Calculated properties

compound; symmetry; theory; remark; result
cubic CuCoMn₄S₈; F4̄3m; r2SCAN; -; "largest atomic moment 3.62 μB; magnetisation 0.58 T; size of the spin polarisation at Fermi level 100 %"
monoclinic La₅Pt₂; C2/c; r2SCAN; the magnetic order is undecided; "largest atomic moment 0.05 μB; magnetisation 0.03 T; size of the spin polarisation at Fermi level 10 %"
monoclinic Ac₆P₅; C2/m; r2SCAN; the magnetic order is undecided; "largest atomic moment 0.02 μB; magnetisation 0.03 T; size of the spin polarisation at Fermi level 21 %"
orthorhombic Ra₂Cu₃O₅; Cmmm; r2SCAN+U; -; "largest atomic moment 0.56 μB; magnetisation 0.00 T; lead of parallel spins over the best other order -143 meV per magnetic atom"